Ta3Pt4 (I4/mmm) by hybrid DFT (HSE06) (remark: without LO-TO splitting) => highest Γ-point phonon frequency 192 cm⁻¹
Al2In2N2PAs (Pmm2, No. 25), +1% biaxial strain in the (100) plane by MACE-MPA-0 (machine-learned potential) (remark: doubtful: it relaxed to a cell whose proportions differ from the given one's by over 8%; without LO-TO splitting) => highest Γ-point phonon frequency 604 cm⁻¹
YSi2 (P6/mmm, No. 191) by optB88-vdW (remark: without LO-TO splitting) => highest Γ-point phonon frequency 377 cm⁻¹
B1 BaTe, +3% biaxial strain in the (110) plane, other dimensions held by PET-OMat-S (machine-learned potential) (remark: without LO-TO splitting) => highest Γ-point phonon frequency 79 cm⁻¹
W4Nb3Mo (Cm, No. 8), -0.75% biaxial strain in the (001) plane by DFT (PBEsol) (remark: without LO-TO splitting) => highest Γ-point phonon frequency 286 cm⁻¹
Ga2AlAsSb2 (P3m1, No. 156), +2.25% uniaxial strain along [0001] by hybrid DFT (HSE06) (remark: without LO-TO splitting) => highest Γ-point phonon frequency 327 cm⁻¹
AlB2-type ScB2 (P6/mmm), +0.8% biaxial strain in the (0001) plane by DFT-LDA (remark: without LO-TO splitting) => highest Γ-point phonon frequency 762 cm⁻¹
Al4AsBi3 (P-43m, No. 215) by SevenNet-0 (machine-learned potential) (remark: without LO-TO splitting) => highest Γ-point phonon frequency 285 cm⁻¹
Ag2TlInI4 (P2/m, No. 10) by DFT (PBEsol) (remark: without LO-TO splitting) => highest Γ-point phonon frequency 98 cm⁻¹
Sr2Rh3Sn (R-3m, No. 166) by PET-OMat-S (machine-learned potential) (remark: without LO-TO splitting) => highest Γ-point phonon frequency 215 cm⁻¹
C3FN (P2_1/m, No. 11) by rVV10 (remark: without LO-TO splitting) => highest Γ-point phonon frequency 2374 cm⁻¹
chalcopyrite CdGeP2, -1.5% uniaxial strain along [001] by optB88-vdW (remark: without LO-TO splitting) => highest Γ-point phonon frequency 357 cm⁻¹